Calculated properties

## Ti at the Σ9 (221)[1-10] symmetric tilt grain boundary in bcc Mo, one solute atom per 0.89 nm²
RPBE results
remark: only its sign in r2SCAN was checked against measurements
Rice-Wang strengthening energy per solute atom (positive = strengthening, negative = embrittling), solute in its most stable site on either fracture surface: 0.11 eV

## reaction Sc(Cp)* + H* → Sc* + CpH* on Al/Sc-terminated Al3Sc(111)
harmonic transition-state theory on r2SCAN+rVV10//rev-vdW-DF2 results
remark: the same calculation in rev-vdW-DF2 missed its lab check on barriers; the saddle is only one stage's, and another may be higher; DFT didn't follow the whole path
log10 of the forward rate constant in s⁻¹ at 200 °C, per site at unit coverages: -22.1
log10 of the forward rate constant in s⁻¹ at 300 °C, per site at unit coverages: -16.1
log10 of the forward rate constant in s⁻¹ at 400 °C, per site at unit coverages: -11.9
log10 k_b (s⁻¹ per site, unit coverages) at 300 °C: 5.8

## hydrogenated amorphous carbon (a-C:H) with 36% H (modelled as C96H54), one NH3 molecule, at one cell's bottleneck, centred 1.77 Å from the nearest atom of the undisturbed glass, closest contact H to H 1.65 Å
r2SCAN on r2SCAN+rVV10 geometries results
remark: not checked against measurements; the glass is a bond-switching model; for the intact gas, which may also react with the glass
energy barrier for permeation from the gas phase to the highest saddle point on the most favourable path through the glass: 1.40 eV
diffusion barrier (highest point on the lowest-barrier path through the glass, relative to the lowest-energy site): 1.65 eV

## bare Cu(111), reaction HfCp(NMe2)3 → C11H22HfN3* + H* (by C-H scission; HfCp(NMe2)3 = (cyclopentadienyl)tris(dimethylamido)hafnium) at a full inhibitor layer of butyl(dimethylamino)dimethylsilane (bound by SiMe2(nBu)(NMe2) → SiC8H20N* + ½ H2; 1.3 per nm²), less one molecule per cell,, 1.48 nm² cell, gas at 10 Pa
transition-state theory on r2SCAN+rVV10 results
remark: not checked against measurements; with estimated vibrations
Arrhenius E_a of the reaction from the adsorbed state at 250 °C: 0.47 eV
log10 of the first-order pre-exponential factor for reaction of the adsorbed species in s⁻¹ at 250 °C: 12.7
lg(k/s⁻¹) for the reaction starting from the adsorbed state, 250 °C: 8.2
log10 of the backward rate constant (s⁻¹) at 250 °C: 10.7
lg of the reactive collision probability at the surface at 250 °C: -0.2

## cubic NbRh3 (Pm-3m)
TASK results
remark: not checked against measurements
G/A (ballistic) across (001): 0.848 ×10¹⁵ S/m²
G/A (ballistic) across (110): 0.819 ×10¹⁵ S/m²
G/A (ballistic) across (111): 0.827 ×10¹⁵ S/m²
orientation-averaged ballistic conductance per unit area: 0.833 ×10¹⁵ S/m²

## a free-standing (001) film of 6 cation layers cut from polar orthorhombic (Pca21) HfO2, polar axis c, at +1.5% biaxial strain, with 1 × (OH⁻ added on the positive face and H⁺ added on the negative face) per 27 Å² cell
r2SCAN+rVV10 results
remark: not checked against measurements
average M–(μ_2-OH) bond length at the P− surface: 2.18 angstrom
average Bader charge of OH coordinated to 2 cations on the negatively polarized surface: -0.67 e

## the gas-phase reaction ZnCl(StBu) → ZnCl(SH) + Me2C=CH2
ωB97M(2)//PBE0-D3(BJ) results
remark: not checked against measurements
ΔH‡_298K for a single step: 229.5 kJ/mol

## vacant O site in low-density amorphous InGaZnO4 (mass density 5.24 g/cm³), 168-atom sample no. 5, Fermi level at the conduction band minimum, against ½O2
HSE06 (relaxed in HSE06) results
remark: a learned potential made the glass; not checked against measurements; the highest saddle's energy is only estimated; corrected for the glass's own relaxation
sum of the lowest formation energy and the long-range migration barrier, charge +2: 4.24 eV

## second intermediate in the aqueous cleavage of the Si-N bond of Si(NHSiH3)2F-NHSiH3 (a cluster model of silicon nitride) by F⁻ with NH4⁺, 3 further explicit waters, etchant at 1 mol/L, its parts already together, associative path; at this point: adduct
ωB97M-V/SMD//B3LYP-D4 results
WBI of the Si–N bond to the leaving group: 0.52
charge of the central Si in Knizia's intrinsic atomic orbital scheme: 1.83 e
IAO charge q(N) of the leaving atom: -0.95 e

## antiparallel HfSe2 bilayer at the midpoint of the sliding path from AbC AcB to AbC BaC, sites lettered from the bottom, anions in capitals
optB86b-vdW results
remark: not checked against measurements; sensitive to the choice of valence shells
relative stacking energy (AbC AcB set to zero): 12.99 meV per unit cell
interlayer spacing d (between the facing atomic planes): 3.206 angstrom

## 2H-tungsten diselenide (P63/mmc), N_Se–H_i, 2H polytype, at the measured lattice, charge 0, C3v symmetry, local vibrational mode: the 2nd highest of 5, a bend or wag of H across its bond to N, 2-fold degenerate
DFT (r2SCAN) results
deuterium isotopic shift Δν in the harmonic approximation (D substituted for the defect H): -217.9 1/cm
harmonic isotopic frequency ratio ω_H/ω_D (D substituted for the H atom of the defect): 1.316
isotopic shift in harmonic frequency on replacing the defect's ¹⁴N with ¹⁵N: -2.7 1/cm

## AlN(10-10), with one OH on each top Al and one H on each top N, after adsorbing 2.2 HCl per nm², 0.93 nm² cell
RPBE//r2SCAN+rVV10 results
remark: a rebuilt layer, which a real surface needn't reach; the starting surface has a lower form
surface-modification-induced change in vacuum level relative to the electrostatic potential at the slab center: 1.53 eV

## gaseous B(NHMe)2, name: bis(methylamido)boron
ωB97M-V//ωB97X-D3(BJ) results
remark: not checked against measurements
AEA: 0.17 eV

## amorphous indium gallium zinc oxide with an atomic ratio of In:Ga:Zn = 1:3:2, O atom (bonded to 2 Ga and 2 Zn; 3.34 Å from the defect) at an O vacancy holding one H (charge -1; as H on metal; the missing O was bonded to 3 Ga; nearest metals Ga at 1.4 Å, In at 2.1 Å, Zn at 2.4 Å, Ga at 3.3 Å and Ga at 3.4 Å)
DFT (r2SCAN) results
remark: such values missed their lab check; a learned potential made the glass; metals trap two of the electrons, and in HSE06 such forms are almost never as stable as charge +1
¹⁷O quadrupole coupling constant (C_Q): 3.34 MHz
quadrupolar asymmetry: 0.74

## Al(CH3)3F(ads) on IrAl(110) with Al/Ir termination
r2SCAN+rVV10//rev-vdW-DF2 results
remark: the same calculation in rev-vdW-DF2 missed its lab check
formation energy referenced to solid Al and gas-phase CH4, HF and H2: -1.53 eV

## C6H6 adsorbed on Ru(0001)
optB88-vdW//rev-vdW-DF2 results
remark: the same calculation in rev-vdW-DF2 missed its lab check on binding energies
Gibbs adsorption energy within the harmonic approximation at 200 °C and 10 Pa: -1.03 eV
Gibbs adsorption energy within the harmonic approximation at 300 °C and 10 Pa: -0.78 eV
Gibbs adsorption energy within the harmonic approximation at 400 °C and 10 Pa: -0.53 eV

## gas-phase electron-impact dissociative ionization YCl3(AsH3) + e⁻ → Cl⁺ + YCl2(AsH3) + 2e⁻
CCSD(T)//ωB97X-D3(BJ) results
remark: not checked against measurements
thermodynamic threshold (T = 0 K): 18.61 eV

## Si-terminated tetragonal WSi2(112) with adsorbed cyclo[CH2CH2CH2CH2CH2CH]
rev-vdW-DF2 results
shortest adsorbate-to-substrate C–Si bond distance: 1.93 angstrom
d_max(C-C) within the adsorbate: 1.54 angstrom

## scandium substituting for titanium at the 180-degree domain wall on (100) in tetragonal PbTiO3, with a and b clamped to SrTiO3, charge -1, defect at (0.5, 0.5, 0.5) of the non-polar parent's cell, one defect per 65 Å² of wall
HSE06 on r2SCAN+rVV10 geometries results
remark: not checked against measurements; uncorrected for its images' field, which can attract the wall
defect–domain-wall binding energy (positive = attractive): 0.128 eV
magnitude of the energy change of the defect from one domain to the other: 0.001 eV

## O interstitial in amorphous Ga-Zn-O (Ga:Zn = 5:1), at a site where it rests at charge 0 as a peroxide ion, with O bonded to Ga at 2.06 Å, Ga at 2.07 Å, and O bonded to Ga at 1.93 Å, Ga at 2.06 Å
DFT (r2SCAN) results
remark: a learned potential made the glass; not checked against measurements, and a related check on crystals missed; the RPA puts such levels lower in energy; one site in one model
(0/−2) transition level below the conduction band: 1.40 eV

## gaseous IrO3, name: iridium trioxide
B2GP-PLYP-D3(BJ)//ωB97X-D3(BJ) results
remark: not checked against measurements; spin-contaminated
vertical EA: 3.47 eV
AEA: 3.81 eV

## wurtzite ZnO (P63mc), C on O's site
G0W0@r2SCAN + r2SCAN relaxation energies results
remark: an unsure finite-size correction; the host's gap may be too narrow; not converged with the cell's size; not checked against measurements
(+4/+3) transition level above the valence band: 0.72 eV

## W in place of one Si atom 0.3 Å below the Si-terminated C49-TiSi2(021) surface, axes a < c < b
rev-vdW-DF2 results
remark: this method missed its lab check on pure metals; the real surface would probably be partly covered by its own adatoms
substitutional energy of W at the Si site (μ_W and μ_Si from the pure solids): 2.66 eV
ΔE_seg (this site minus the equivalent site at 5.1 Å depth): 0.07 eV

## monoclinic HfO2 (P21/c), 75% Zr on cation sites, with adjacent dopant planes stacked along the polar phase's c axis, stress-free, Zr24Hf8O64 cell
r2SCAN+rVV10 results
shortest edge length of the pseudo-cubic unit cell: 5.118 angstrom
intermediate edge length of the pseudocubic cell: 5.221 angstrom
longest pseudocubic lattice constant: 5.282 angstrom

## monoclinic HfO2, space group P21/c, with Sc on 9.38% and P on 9.38% of cation sites, stress-free, one quasi-random Hf26Sc3P3O64 cell
DFT (LDA) results
remark: not checked against measurements
average high-frequency dielectric constant ε_∞: 4.81

## shorted capacitor of wurtzite Al0.67Sc0.33N (0001) on Ti-ended TiN(111) and under Ru(0001), 8 cation planes thick, ordered alloy with zigzag chains of the rarer cation, rock-salt TiN and hcp Ru strained to fit the film, abrupt single-domain model, polarized away from the top interface
RPBE on r2SCAN+rVV10 geometries results
remark: the same calculation in HSE06 missed its lab check; the bottom electrode is strained by up to 5.6%
n-type Schottky barrier with polarisation pointing away from the interface: 1.43 eV
electron barrier Φ_e at the interface with positive bound polarization charge: 1.54 eV
hole barrier height for polarization directed away from the interface: 1.56 eV
φ_Bp at the interface where P points from the film into the electrode: 1.44 eV

## gas-phase reaction GaF3(SMe2) → GaF3 + Me2S
PBE0-D3(BJ) results
remark: this method missed its lab check
bond dissociation energy at 298 K (as an enthalpy): 129.6 kJ/mol
ΔrS(298 K, 1 bar): 146 J/(mol K)

## gaseous [GaMe2I]2
PBE0-D3(BJ) results
Ga-C bond length (central atom to ligand): 1.947 angstrom
Ga-I bond length (central atom to ligand): 2.746 angstrom
intrinsic atomic orbital partial charge on the central gallium: 0.64 e
net atomic charge of the central gallium atom by Bader partitioning: 1.25 e
M···M distance (M = central atom): 3.693 angstrom

## a Ge dangling bond (backed by three Si) with added H near the interface of SiO2 on relaxed Si0.75Ge0.25(001), 0.6 Å into the Si0.75Ge0.25 from interface 2
DFT (r2SCAN) results
remark: one site in one model; a lower structure may be missing; the same calculation in HSE06 missed its lab check
binding energy (positive if bound) relative to interstitial H 8.6 Å into the Si0.75Ge0.25 (Fermi level at the VBM of Si0.75Ge0.25): 2.18 eV
binding energy (positive if bound) relative to interstitial H 8.6 Å into the Si0.75Ge0.25 (Fermi level at mid-gap of Si0.75Ge0.25): 2.22 eV
binding energy (positive if bound) relative to interstitial H 8.6 Å into the Si0.75Ge0.25 (Fermi level at the CBM of Si0.75Ge0.25): 1.55 eV

## the aqueous cleavage of the Si-O bond of Si(CH3)(OH)2-OSiH3 (a cluster model of a low-k organosilicate) by H2SO4, 3 further explicit waters, etchant at 1 mol/L, its parts already together, associative path
LC-ωPBE-D3(BJ)/SMD//B3LYP-D4 results
remark: this method missed its lab check
Δ‡G at 25 °C (greatest increase from the reactants or any preceding local minimum): 80.3 kJ/mol
log10 of the per-bond transition state theory rate in s⁻¹ at 25 °C with 1 M preformed etchant complex: -1.3

## cubic CoSi (cobalt monosilicide) (P213), (201) slab, outer planes as cut: Co/Co/Co/Si at depths of 0.0/0.4/0.6/0.8 Å
optB88-vdW//rev-vdW-DF2 results
remark: not checked against measurements
work function Φ: 4.61 eV
experiment: CoSi (P213): work function = 4.87 eV (polycrystal)

## a-SiO2 with a surface OH coverage of 4.1 per nm², bis(ethylcyclopentadienyl)ruthenium adsorbed on a full inhibitor layer of dichlorodimethylsilane (bound by SiMe2Cl2 + H* → SiC2H6Cl* + HCl; 2.8 per nm²), less one molecule per cell,, 1.45 nm² cell
HSE06-D3(BJ)//r2SCAN+rVV10 results
remark: not checked against measurements; one patch of a glass that a learned potential made; the slab has a lower form
molecular adsorption energy, E(surface + molecule) − E(surface) − E(molecule): -0.94 eV